DFT results

According to HSE06, Zr$_{3}$BC$_{3}$ [P4/mmm] has a V/N of 12 A^3/atom.
At the r2SCAN level, K4ZnSb2 [R-3m] (-2% biaxial strain in the (10-10) plane) shows a V/N of 42 A^3/atom.
According to r2SCAN, AgCu$_{2}$PS$_{4}$ [Pmn2$_{1}$] (+1.6% uniaxial strain parallel to [010]) has a strain energy of 1.076 meV/atom and a uniaxial normal stress (compression negative) of 1.180 GPa.
According to HSE06, GeSi5 [Imm2] (-0.75% uniaxial strain along [010]) has a calculated direct gap E$_{g}$,dir of 1.654 eV.
At the BEEF-vdW level, AgIn2Sn [Cm] (remark: doubtful) shows a density of states within about 0.2 eV of the Fermi energy of 0.446 states/eV per atom.
At the PBEsol level, TiWSi$_{2}$ [Pmn2$_{1}$] (remark: doubtful: the average over energy may be far from the value at the Fermi level itself, and can even change the other way) shows a density of states within about 0.2 eV of the Fermi energy of 0.486 states/eV per atom.
According to PBEsol, Cs2TiF4Cl2 [C2/m] (-0.8% biaxial strain in the (001) plane) (remark: doubtful) has a V/N of 26 A^3/atom.
According to LDA+SOC, Ga$_{2}$B$_{4}$As$_{3}$Sb$_{3}$ [P3m1] (+1% (0001) biaxial strain) has a calculated E$_{g}$ of 0.0 eV.
According to r2SCAN, Mn2N [P63/mmc] (at 2 GPa) has an a-axis length of 2.600 Å, a c lattice constant of 8.748 Å, a mass density of 8.031 g/cm3, a mean NN distance of 1.943 Å, a shortest N–neighbor distance in the first coordination shell of 1.943 Å and a longest N bond length in the first coordination shell of 1.943 Å. In the lab, Mn2N (phase not stated) at ambient pressure shows a density of 6.51 g/cm³ (X-ray). In the lab, Mn2N (ζ, hP3, P63/mmc) at ambient pressure shows a = 2.83 Å.
According to LDA, ZrPt$_{2}$S$_{4}$Se$_{2}$ [Cm] (remark: doubtful: it includes the strain energy of another functional's geometry) has a formation enthalpy of -0.8 eV/atom.
At the LDA level, GaAlSSe$_{2}$ [Cc] shows a formation enthalpy of -0.8 eV/atom.
At the r2SCAN+D3(BJ)-ATM level, KGaO2 [P63/mmc] shows a static dielectric constant ε$_{0}$ of 11.
According to r2SCAN, purple plague (AuAl$_{2}$) [Fm-3m] (-1% (111) biaxial strain) has an a-axis length of 5.990 Å, a mass density of 7.757 g/cm3, a mean NN distance of 2.590 Å, a shortest Al–neighbor distance in the first coordination shell of 2.590 Å, a longest Al bond length in the first coordination shell of 2.605 Å and a lattice strain Δd/d$_{0}$ of the (111) planes of 0.967 %. In the lab, unstrained AuAl2 (face-centred cubic, Fm-3m) shows a = 6 Å. In the lab, unstrained AuAl2 (fcc, Fm-3m) shows a density of 7.71 g/cm³ (X-ray density from lattice constant).
According to PBEsol, Sr$_{2}$NbO$_{4}$ [I4/mmm] (-1% uniaxial strain parallel to [110]) (remark: without LO-TO splitting) has a top zone-centre optical mode of 647 cm^-1.
At the PET-OMat-S (machine-learned potential) level, Au2CrInO4 [C2/m] (remark: not the ground state) shows a V/N of 14 A^3/atom.
At the PBEsol level, zinc selenide [Fm-3m] (+1% (001) biaxial strain) shows a density of states within about 0.2 eV of the Fermi energy of 0.354 states/eV per atom, a mean Fermi velocity ⟨v$_{F}$⟩ of 4.833 10⁵ m/s, a strain energy of 1.636 meV/atom and an average in-plane stress (tensile positive) of 1.415 GPa.